MgZnGeO₄ (space group Imma); PBEsol; bulk modulus B_0 164 GPa
WMo6 (space group R-3m); PBEsol; bulk modulus B_0 286 GPa
ordered KCaAs₀.₅P₀.₅ (space group P4̄m2); PBEsol; bulk modulus B_0 31 GPa
AlSnS₂ (space group R3̄m); PBEsol; bulk modulus B_0 70 GPa
CaCd₇O₈ (space group P3m1); PBEsol; bulk modulus B_0 96 GPa
TaRh4Al5 (space group P4/mmm); SevenNet-0 (machine-learned potential); bulk modulus B_0 202 GPa
LiBiTe₂ (space group R3̄m); PET-OMAD-S (machine-learned potential); bulk modulus B_0 31 GPa
SrEuPt₂Ge₆ (space group Amm2); PBEsol; bulk modulus B_0 94 GPa
Ca₄AsSbO (space group I4mm); PBEsol; bulk modulus B_0 54 GPa
Ti2SiSn (space group I-4m2); HSE06; bulk modulus B_0 135 GPa
Pb₂MgS₃ (space group P3̄m1); PBEsol; bulk modulus B_0 65 GPa
Ca₃Mg (space group P6₃/mmc); PET-OMAD-S (machine-learned potential); bulk modulus B_0 20 GPa
TiIrAgAl₆ (space group P4mm); PET-OMat-S (machine-learned potential); bulk modulus B_0 91 GPa
ScIrRhSi₂ (space group I4̄m2); SevenNet-l3i5 (machine-learned potential); bulk modulus B_0 169 GPa
ordered In₀.₅Al₀.₅P₀.₂₅Sb₀.₇₅ (space group Pmm2); PET-OMat-S (machine-learned potential); bulk modulus B_0 47 GPa
Ag₂CuAsS₄ (space group I4̄2m); MACE-MPA-0 (machine-learned potential); bulk modulus B_0 52 GPa